{"formula": "Tb2MgS4 (terbium magnesium sulfide)", "sg": "C2/m, #12", "xc": "HSE06", "remark": "4f levels left out", "calculated band-gap energy [eV]": 2.85}
{"formula": "Rb3Lu2InO6 (rubidium lutetium indium oxide)", "sg": "C2/m, #12", "xc": "an optimally tuned hybrid with spin-orbit coupling", "calculated band-gap energy [eV]": 5.19}
{"formula": "stannite-type InZn2CuSe4", "xc": "r²SCANh", "calculated band-gap energy [eV]": 1.38}
{"formula": "PbO2 (lead oxide)", "sg": "P-3m1, #164", "measured": "PbO2 (β, P42/mnm): optical gap 1.7 eV", "xc": "HSE06+D3", "calculated band-gap energy [eV]": 1.63}
{"formula": "BiCrCl6", "sg": "P63", "xc": "r²SCAN+U+rVV10", "calculated band-gap energy [eV]": 2.79}
{"formula": "Sn3As2 (tin arsenide)", "sg": "R-3m, #166", "xc": "r²SCAN", "calculated band-gap energy [eV]": 0.00}
{"formula": "TaSbO3", "sg": "C2/m, #12", "xc": "HSE06", "calculated band-gap energy [eV]": 1.47}
{"formula": "ordered RbK2Sb0.5P0.5", "sg": "R-3m, #166", "xc": "r²SCAN+rVV10", "calculated band-gap energy [eV]": 1.45}